DFT results

crystal  symmetry  system  method  remark  result
Al$_2$AsGaInSb$_3$  #6  -2% uniaxial strain parallel to [010]  r2SCAN  -  elastic strain energy 3.213 meV atom⁻¹; uniaxial stress (tension positive) -1.789 GPa
LaAlO$_3$  Imma  sheared by +2.25% between the [100] and [010] axes  PBEsol  -  elastic strain energy 1.741 meV atom⁻¹; shear stress 2.731 GPa
AuBr  P4$_2$/ncm  -4.5% uniaxial deformation along [100], cell otherwise fixed  PBE+D3(BJ)  -  elastic strain energy 5.439 meV atom⁻¹; uniaxial stress (tension positive) -1.518 GPa
α-quartz SiO2  P3221  -3% biaxial strain in the (0001) plane  PBEsol  -  elastic strain energy 7.090 meV atom⁻¹; average of the two in-plane principal stresses (tension taken as positive) -2.651 GPa
TiSi$_2$O$_6$  C2  -2.4% uniaxial strain parallel to [010]  MACE-MPA-0 (machine-learned potential)  -  elastic strain energy 1.862 meV atom⁻¹; uniaxial stress (tension positive) -1.662 GPa
Sc$_2$InAlN$_4$  P2/m  -1.5% biaxial strain parallel to (001), zero out-of-plane strain  MACE-MPA-0+D3(BJ) (machine-learned potential)  -  elastic strain energy 9.005 meV atom⁻¹; average of the two in-plane principal stresses (tension taken as positive) -9.298 GPa
ZrSn$_2$S$_6$  -  freestanding sheet, strained +0.5% along both in-plane axes  PBE  -  elastic strain energy 0.356 meV atom⁻¹; mean in-plane 2D stress (positive = tensile) 0.394 N/m
Sn$_5$SbAs$_6$  Cm  (100)-plane biaxial strain: -0.5%  vdW-DF-cx  doubtful: it includes the strain energy of another functional's geometry  elastic strain energy -1.554 meV atom⁻¹
CaCdZnSb2  P3m1  -1% biaxial strain in the (0001) plane  PBEsol  -  elastic strain energy 1.892 meV atom⁻¹; average of the two in-plane principal stresses (tension taken as positive) -1.027 GPa; density of states within about 0.2 eV of the Fermi energy 0.034 states/eV per atom
YCo$_5$  P6/mmm  -1.5% uniaxial strain parallel to [0001]  SevenNet-0 (machine-learned potential)  -  elastic strain energy 1.677 meV atom⁻¹; uniaxial stress (tension positive) -2.577 GPa
Cd$_3$Zn$_2$S$_3$Se$_2$  R3m  -3% uniaxial strain parallel to [1-100]  PET-OMAD-S (machine-learned potential)  -  elastic strain energy 3.852 meV atom⁻¹; uniaxial stress (tension positive) -1.670 GPa
TiSnS$_4$  P-3m1  (0001)-plane biaxial strain: +1.6%  SevenNet-0+D3(BJ) (machine-learned potential)  -  elastic strain energy 4.778 meV atom⁻¹; average of the two in-plane principal stresses (tension taken as positive) 2.302 GPa